First-principles data

According to r²SCAN, an In atom (bonded to 6 O; 3.37 Å from the defect) at an O vacancy (charge +2; the missing O was bonded to 1 In, 1 Ga and 1 Zn; nearest metals In at 2.1 Å, Ga at 2.3 Å, Zn at 2.4 Å, In at 3.0 Å and In at 3.4 Å) in amorphous form of InGaZnO₄ (remark: such values missed their lab check, which had only other elements; a learned potential made the glass) has a ¹¹⁵In C_Q of -207 MHz and a quadrupolar asymmetry of 0.65.